{"compound": "2H-AlN", "system": "pair made of scandium substituting for aluminum and silicon substituting for aluminum, charge 0, spin 1/2, about C1 symmetry, nucleus: N with 4 Al at 1.86 to 1.90 Å, 3.58 Å from the atom with the most spin", "method": "r²SCAN on HSE06 geometries", "¹⁴N nuclear quadrupole coupling constant [MHz]": -0.13, "spin density integrated over the atom's Voronoi cell [electrons]": 0.062}
{"compound": "β-Si₃N₄", "system": "technetium substituting for silicon, charge +1, spin 1, about Cs symmetry, nucleus: N with 2 Si at 1.73 to 1.75 Å and 1 Tc at 1.88 Å, 1.88 Å from the atom with the most spin, mean of 2 alike", "method": "r²SCAN on HSE06 geometries", "¹⁴N nuclear quadrupole coupling constant [MHz]": -1.74, "spin density integrated over the atom's Voronoi cell [electrons]": 0.142}
{"compound": "wurtzite GaN", "space_group": "P63mc", "system": "Mo on Ga's site, charge +2, spin 1/2, about Cs symmetry, nucleus: N with 1 Mo at 1.93 Å and 3 Ga at 2.03 Å, 1.93 Å from the atom with the most spin", "method": "r²SCAN on HSE06 geometries", "¹⁴N nuclear quadrupole coupling constant [MHz]": 0.72, "spin density integrated over the atom's Voronoi cell [electrons]": 0.044}
{"compound": "cassiterite (SnO₂)", "system": "pair made of nitrogen substituting for oxygen and zinc substituting for tin, charge 0, spin 1/2, about C1 symmetry, nucleus: N with 1 O at 1.34 Å and 2 Sn at 2.16 to 2.17 Å, part of the defect and with the most spin", "method": "HSE06 hybrid DFT", "remark": "the sign means little, as η is near 1", "¹⁴N nuclear quadrupole coupling constant [MHz]": 4.01, "EFG asymmetry parameter η": 1}
{"compound": "C", "space_group": "Fd-3m", "system": "Be on C's site next to N on C's site, charge 0, spin 1/2, about Cs symmetry, nucleus: N with 3 C at 1.50 to 1.51 Å and 1 Be at 1.62 Å, part of the defect, 2.75 Å from the atom with the most spin", "method": "r²SCAN on HSE06 geometries", "¹⁴N nuclear quadrupole coupling constant [MHz]": -5.21, "spin density integrated over the atom's Voronoi cell [electrons]": 0.004}
{"compound": "h-BN", "space_group": "#194", "system": "pair made of beryllium substituting for boron and silicon substituting for boron, at the measured lattice, charge -1, spin 1/2, about C1 symmetry, nucleus: N with 3 B at 1.44 to 1.45 Å, 3.17 Å from the atom with the most spin", "method": "r²SCAN on HSE06 geometries", "remark": "this charge is never the stable one", "¹⁴N nuclear quadrupole coupling constant [MHz]": -0.16, "spin density integrated over the atom's Voronoi cell [electrons]": 0.065}
{"compound": "alpha-quartz GeO₂", "system": "pair made of nitrogen substituting for oxygen and nitrogen substituting for oxygen, charge -1, spin 1/2, about C1 symmetry, nucleus: N with 2 Ge at 1.81 Å, part of the defect and with the most spin", "method": "r²SCAN on HSE06 geometries", "remark": "this charge is never the stable one", "¹⁴N nuclear quadrupole coupling constant [MHz]": -3.70, "spin density integrated over the atom's Voronoi cell [electrons]": 0.826}
{"compound": "monoclinic HfO₂", "space_group": "#14", "system": "pair made of nitrogen substituting for oxygen and the lithium interstitial, charge +1, spin 1/2, on the O site with 3 Hf at a mean 2.08 Å, about C1 symmetry, nucleus: N with 1 Li at 2.11 Å and 3 Hf at 2.14 to 2.22 Å, part of the defect and with the most spin", "method": "r²SCAN on HSE06 geometries", "remark": "this charge is never the stable one", "¹⁴N nuclear quadrupole coupling constant [MHz]": 6.21, "spin density integrated over the atom's Voronoi cell [electrons]": 0.825}